Computed values

Calculations on Mn in place of one Ir atom 4.6 Å below the stepped Ir(211) surface with rev-vdW-DF2 yield a height of Mn relative to the top atomic plane of the clean surface of -4.60 Å, a distance of Mn from the ideal lattice position of 0.01 Å, a nearest-neighbor Mn–Ir distance of 2.68 Å, a Bader charge on Mn of 0.77 e, a change in the slab's magnetic moment of 1.4 μB and a largest host-lattice atomic displacement u_max of 0.05 Å.